## MgHf2N2 in P-3m1
vdW-DF-cx results
atomic volume: 13.5 Å3/atom

## Fm-3m Au(110) on P-3m1 CaMg2Bi2(0001)
r²SCAN+rVV10 with HSE06 band edges results
remark: this method failed a lab check: a barrier's change between two metals on one substrate
Schottky barrier to the conduction band: 0.803 eV